DFT results

Task: estimate the GW (G0W0 from PBE) result for RbNaH2O2 (Pm) (-2% uniaxial strain along [001]).
Answer: calculated bandgap 5.3 eV

Q: What does DFT-PBE give for RuVBa2O6 (#123) (applied [100]–[001] shear of +3.6%)?
A: The average nearest-neighbour interatomic distance is 2.123 Å, the minimum first-shell distance around O is 1.872 Å and the d_max from O to its first coordination shell is 2.065 Å.

Q: What does DFT (LDA) give for Cu5AgPt2 (#65) ((010)-plane biaxial strain: +0.75%)?
A: The calculated bandgap is 0.0 eV.

Task: estimate the DFT-PBE result for a sheet of ZrSnS4 (on the lattice of TiSnS4).
Answer: average nearest-neighbour interatomic distance 2.544 Å, thickness excluding van der Waals radii 3.037 Å and mean distance d_avg of the 6 nearest atoms from the Zr site 2.564 Å

Q: What does rVV10 give for InBP2 (#164)?
A: The calculated bandgap is 0.0 eV.

Task: estimate the DFT-PBEsol result for AuSbAsBr (#160).
Answer: mean density of states in a window of roughly ±0.2 eV centred on EF 0.628 states/eV per atom and average band velocity magnitude at EF 5.314 10⁵ m/s

Q: What does PET-OMat-S (machine-learned potential) give for YbCa (#59) (uniaxial ε_[100] = -2.25%, ε⊥ = 0) (remark: doubtful: it relaxed to a cell whose proportions differ from the given one's by over 8%)?
A: The strain energy per atom is 2.855 meV/atom and the uniaxial stress σ (positive in tension) is -1.214 GPa.

Task: estimate the DFT-PBEsol result for ScLa3O6 (#8) (in the La3YO6 lattice).
Answer: conduction-band effective mass 1.72 m₀

Q: What does DFT-PBE give for a two-dimensional structure of WTe2?
A: The mean 2D Young's modulus is 86.12 N/m.

Q: What does PBE+D3(BJ) give for ordered In0.2Ga0.4Al0.4Sb (#44) ((100)-plane biaxial strain: -1%)?
A: The strain energy per atom is 1.877 meV/atom and the average in-plane normal stress (+ tensile, − compressive) is -1.058 GPa.

Q: What does DFT-r2SCAN give for Ni2SiO5 (#36)?
A: The largest local spin magnetic moment μ_spin is 1.110 μ_B.

Task: estimate the DFT-r2SCAN result for Th2Si (I4/mcm).
Answer: E_form -0.6 eV atom⁻¹

Task: estimate the PET-OMat-S (machine-learned potential) result for SnNiCuAu (#31) ([001] axis strained uniaxially by +0.5%).
Answer: volume per atom 15 Å³ per atom

Task: estimate the DFT (LDA) result for GeSc2TiO6 (#146) ((0001)-plane biaxial strain: +1%).
Answer: strain energy per atom 1.854 meV/atom and average in-plane normal stress (+ tensile, − compressive) 2.762 GPa

Q: What does GFN1-xTB (tight binding) give for corundum-type Ga2O3 ([0001] axis strained uniaxially by -2%)?
A: The strain energy per atom is 2.427 meV/atom and the uniaxial stress σ (positive in tension) is -3.753 GPa.

Q: What does MACE-MPA-0 (machine-learned potential) give for NbSiC2 (#156)?
A: The volume per atom is 13 Å³ per atom.